First-principles data

Task: estimate the r2SCAN result for B on C's site next to a vacancy of C in 4H-SiC in P63mc (4H polytype, charge -1, on the C site with 4 Si at 1.89 Å, atom: B with 4 Si at 1.92 to 1.99 Å, part of the defect).
Answer: ground-state q_Bader(B) -2.39 e

Q: What does r2SCAN give for one B atom captured by the Al monovacancy in rhodium aluminide in Pm-3m (4 Rh and 1 Al around the boron atom)?
A: The B Bader charge is 0.03 e and the V_Bader(B) is 8.7 Å³.

Task: estimate the r²SCAN on r²SCAN+rVV10 geometries result for a B atom (bonded to 4 H and B) of intact adsorbed B2H6 on bare (001) surface of C54-TiSi2 (at a coverage of 0.64/nm²) (remark: the thin slab distorts; the surface is metastable, as it has a lower form; at best metastable, as a reacted form is lower).
Answer: ground-state partial charge on B from Bader analysis 1.80 e

Q: What does r²SCAN on r²SCAN+rVV10 geometries give for a B atom (bonded to 3 Cl, and to Ru of the surface) of intact adsorbed BCl3 on Ru(0001), with a quarter layer of O in hcp hollows (2×2) (coverage 0.99 per nm²) (remark: at best metastable, as a reacted form is lower)?
A: The ground-state partial charge on B from Bader analysis is 1.44 e, the Bader atomic charge q(B) in the core-hole final state, hole charge counted is 0.26 e and the Bader electron gain ΔN of the adsorbate in response to core ionization (overestimates the transferred charge) is 0.98.

Q: What does r2SCAN give for the V_N–C_N complex in zinc blende boron nitride (charge +2, atom: B with 1 C at 1.48 Å and 2 N at 1.49 Å, 1.5 Å from the defect)?
A: The ground-state q_Bader(B) is 2.04 e and the B Bader charge variation ΔQ with respect to the perfect lattice is -0.15 e.

Task: estimate the r²SCAN on r²SCAN+rVV10 geometries result for a B atom (in B2H6; bonded to 4 H, and to Hf of the surface) of reacted B2H6 (rearranged) on pristine monoclinic HfO2(-111) (at a coverage of 0.76/nm²) (remark: other products may be lower).
Answer: ground-state partial charge on B from Bader analysis 1.75 e, Bader atomic charge q(B) in the core-hole final state, hole charge counted -0.06 e and Bader electron gain ΔN of the adsorbate in response to core ionization (overestimates the transferred charge) 0.23

Task: estimate the r2SCAN result for the point defect B_i in elemental rhodium in Fm-3m (most favorable position, B 6-fold coordinated by Rh).
Answer: B Bader charge 0.30 e and V_Bader(B) 5.2 Å³

Q: What does r²SCAN on r²SCAN+rVV10 geometries give for a B atom (in BCl2; bonded to 2 Cl, and to O of the surface) of reacted BCl3 (split into BCl2 (on O) and Cl (on Si)) on dried a-SiO2 with strained, exposed Si atoms and 1.4 free OH groups per nm² (at a coverage of 0.69/nm²) (remark: one small patch, and a learned potential made the glass; the surface is metastable, as it has a lower form; other products may be lower)?
A: The ground-state partial charge on B from Bader analysis is 2.18 e, the Bader atomic charge q(B) in the core-hole final state, hole charge counted is 1.21 e and the Bader electron gain ΔN of the adsorbate in response to core ionization (overestimates the transferred charge) is 0.46.